First-principles data

When CuInRhZr (No. 216) is calculated with r²SCAN, the a-axis lattice constant is 6.450 Å, the theoretical density is 9.220 g/cm³, the nearest-neighbor distance averaged over all atoms is 2.793 Å and the minimum atomic pair distance r_min is 2.793 Å.
We ran r²SCAN on CuPd3Sr2Zn4 (No. 115) and found that its a-axis lattice constant is 4.327 Å and its lattice parameter c is 10.39 Å.
When Nb substituting for Bi (site 1 of 2) in BiTaO4 (P-1) (1 in 4) is calculated with HSE, the a-axis lattice constant is 5.435 Å, the cell length b is 7.737 Å, the lattice parameter c is 7.629 Å, the ⟨dNN⟩ (dopant site, 7-fold coordination) is 2.299 Å and the relative change in mean atomic volume is -4.212 %.
We ran GGA-PBEsol on ScBiS2 (C2/c) and found that its a-axis lattice constant is 16.84 Å, its cell length b is 3.636 Å, its lattice parameter c is 6.294 Å, its theoretical density is 5.525 g/cm³, its nearest-neighbor distance averaged over all atoms is 2.588 Å and its interaxial angle β in the conventional cell is 97.12 degrees.
We ran GGA-PBEsol on a (110) film of ordered W0.5Mo0.5Pt2 (~8 Å thick) and found that its a-axis lattice constant is 3.895 Å, its cell length b is 11.89 Å, its nearest-neighbor distance averaged over all atoms is 2.629 Å and its distance between the outermost atomic planes is 5.777 Å.
We ran r²SCAN on a substitutional Li impurity at the Cd site (LiCd) (site 2 of 4) in CdSSeZn (No. 160) (1 in every 12 substituted) and found that its a-axis lattice constant is 4.019 Å, its lattice parameter c is 81.13 Å, its ⟨dNN⟩ (dopant site, 4-fold coordination) is 2.421 Å and its relative change in mean atomic volume is -1.390 %.
When a substitutional Cl impurity at the Se site (ClSe) (site 1 of 2) in NaRhSe2 (No. 160) (Cl doping level: 25%) is calculated with r²SCAN, the a-axis lattice constant is 3.746 Å, the lattice parameter c is 20.48 Å, the ⟨dNN⟩ (dopant site, 3-fold coordination) is 2.710 Å and the relative change in mean atomic volume is 0.632 %.
We ran r²SCAN on O8Sn3Sr2 (No. 12) and found that its a-axis lattice constant is 11.93 Å, its cell length b is 6.432 Å and its lattice parameter c is 5.405 Å.